DFT results

A Zn substitutional on Si in 4H-silicon carbide (Si(h) site, M = 2 μB (q = 0) and 1 μB (q = -1), metastable geometry in the 0 and -1 charge states) was studied in DD-r2SCAN + one-dimensional multiphonon theory with HSE06 coupling (remark: the spin is unsure; the carrier changes its orbital on the way; from an extrapolated curve; other routes probably dominate; such values missed their lab check badly, and real capture can be far faster), where its direct multiphonon-emission cross section for valence-band hole capture at 300 K, q = -1 equals 1.1e-15 cm².